DFT results

HSE06 predicts that Mg4ZnO5 (C2/m) has a magnetic moment of 0.00 μB/atom.
r²SCAN+rVV10 predicts that orthorhombic YIrCu (Imma) has a magnetic moment of 0.00 μB/atom.